HSE12 predicts that the (001) facet of LuNbO4 (lutetium niobate) (C2/m, No. 12) (13.5 Å film) has a calculated smallest direct gap of 5.717 eV.